Computed values

According to DFT (r2SCAN), hexagonal tantalum indium carbide (Ta2InC) (space group P63/mmc) has a net magnetic moment μ of 0.00 μB/atom.